| Formula | Symmetry | Case | Theory | Remark | ΔE_sub [eV] |
|---|---|---|---|---|---|
| Sn2CdBeAs4 | I-42m | lithium atom occupying a beryllium lattice site, 1 of 5 replaced | r2SCAN+D3(BJ) | - | 0.37 |
| YAl3C3 | P63/mmc | Zn substituting for Al (3-fold site), 1 in 24 | PET-OMAD-S (machine-learned potential) | - | 1.98 |
| Sn7Ti10 | P-31m | scandium atom occupying a titanium lattice site (14-fold site), 1 of 20 replaced | r2SCAN+SOC | - | -0.10 |
| GaAuZr6 | Pm-3 | zinc atom occupying a gallium lattice site, 1 of 4 replaced | GAM | doubtful: it includes the strain energy of another functional's geometry | 1.23 |